DFT results

monoclinic hafnia (space group P2₁/c, #14), interstitial N complexed with Ti at the Hf position (Nᵢ–Ti_Hf), spin state with total moment 0 μB for defect charge -1 and 1 μB for defect charge -2, metastable form of the defect at charge -1 | HISS (remark: one charge is never the lowest (negative U); the host also self-traps holes; such values missed their lab check) | vertical transition energy for radiative hole capture, initial charge state -2 3.22 eV | vertical hole photoionization energy of the defect in charge state -1 5.27 eV
gas-phase ion-pair dissociation e⁻ + MgH(NiPr₂) → Mg(NiPr₂)⁺ (rearranged) + H⁻ + e⁻ | r2SCAN-D4//ωB97X-D3(BJ) (remark: not checked against measurements) | thermochemical onset at 0 K 8.70 eV
palladium diffusion along the Σ5 (210)[001] symmetric tilt grain boundary in fcc rhodium | RPBE (remark: the same calculation in r2SCAN missed its lab check) | diffusion barrier of the Pd_RhV_Rh pair along [001] 1.21 eV | diffusion barrier of the Pd_RhV_Rh pair along [1-20] 1.32 eV | migration energy of the Pd interstitial or interstitialcy along [001] 1.17 eV | migration energy of the Pd interstitial or interstitialcy along [1-20] 1.49 eV
bare Pd(111), ordered monolayer of the thiol C6H6S (R-SH → RS* + ½ H2, R = phenyl), 4.36 molecules per nm², 2 per cell | rev-vdW-DF2 (remark: this kind of calculation missed its lab check; r2SCAN+rVV10's magnetism here may be an artefact; such tilts were far too large) | average inclination of the tails to the substrate normal 29 °
bare Si(111)-2×2 with adatoms, band of the wag of AsH2 bonded to Si (one mode per cell) at the reacting site after the step AsH3(g) → AsH2* + H* (at an adatom and the nearest rest atom (bare Si and bare Si)), 1.5 nm² surface cell | DFT (PBEsol) (remark: not checked against measurements; the product may have lower forms; rough, from few k-points) | in-plane infrared intensity I_x + I_y per cell 24 km/mol
loss of one H atom from adsorbed NiHCl to the surface, forming NiCl* and H*, on Al-terminated Ni₂Al₃(10-11) | harmonic transition-state theory on rev-vdW-DF2 (remark: this method missed its lab check on barriers) | lg(k_fwd/s⁻¹) at 200 °C 9.5 | lg(k_fwd/s⁻¹) at 300 °C 10.2 | lg(k_fwd/s⁻¹) at 400 °C 10.7 | log10 of the site-normalized backward rate constant in s⁻¹ at unit coverages, 300 °C 9.3
CO₂(a) → CO(a) + O(a) on the Ir(211) surface with a preadsorbed oxygen density of 9.1 atoms/nm², supercell area of 1.09 nm² | optB88-vdW//rev-vdW-DF2 (remark: not checked against measurements; the layer rearranges into a higher form than its reference, and a lower one may exist; the layer has a lower arrangement that the search missed; the search may have missed a lower arrangement of the layer) | reaction energy at infinite separation of the adsorbed species 0.45 eV
bare β-Ga2O3(010), F atom (bonded to C; F-C 1.33 Å; one of 3 alike) of intact adsorbed hexafluoroacetylacetone (enol), coverage 0.73 per nm² | r2SCAN on r2SCAN+rVV10 geometries (remark: the surface is metastable, as it has a lower form; at best metastable, as a reacted form is lower; a bond of the surface opens) | Q_Bader of F (ground state) -0.67 e | Bader charge of F with the core hole (hole charge included) 0.07 e | change in adsorbate Bader electron population from the ground state to the core-hole state (overestimates electron transfer) 0.18 | initial-state ΔBE(F 1s) range across like atoms (max − min) 0.06 eV
dissociation of adsorbed SiIOCH(CH₃)₂ into adsorbed SiOCH(CH₃)₂ and adsorbed I on the Si-terminated (021) surface of C49-TiSi₂ (indexed with a < c < b) | harmonic transition-state theory on r2SCAN+rVV10//rev-vdW-DF2 (remark: the same calculation in rev-vdW-DF2 missed its lab check on barriers; the surface itself rearranges; no saddle, as the path falls straight to the products) | lg(k_fwd/s⁻¹) at 200 °C 12.0 | lg(k_fwd/s⁻¹) at 300 °C 12.1 | lg(k_fwd/s⁻¹) at 400 °C 12.2 | log10 of the site-normalized backward rate constant in s⁻¹ at unit coverages, 300 °C 5.0
ligand swap between SiH₂I₂ and Si(CH₃)₃(N(CH₃)₂) in the gas phase, forming SiH₂IN(CH₃)₂ + SiI(CH₃)₃ | PBE0-D3(BJ)//ωB97X-D3(BJ) (remark: not checked against measurements) | enthalpy of the singlet transition state relative to the separated reactants at 298 K 82.4 kJ mol⁻¹
Pca2₁ ZrO₂ with La on 6.25% and Ta on 6.25% of the cation sites, (001) film, biaxial strain ε = -2%, one Zr₂₈La₂Ta₂O₆₄ quasirandom cell, lowest-lying unconstrained +P to −P path found, 32 f.u. | HSE06 on r2SCAN+rVV10 geometries | theoretical electronic band gap (at the transition state) 5.19 eV
AlAs:Si (F-43m, [Si] = 1.4×10²¹ cm⁻³, 6.25% of the As sublattice), neutral dopants in a periodic supercell, undoped r2SCAN lattice parameters, without SOC | HSE06 on r2SCAN geometries (remark: not checked against measurements; the mass is rough, as the band is strongly mixed) | folding-corrected band slope dE/dk at the Fermi surface relative to the undoped band's 1.04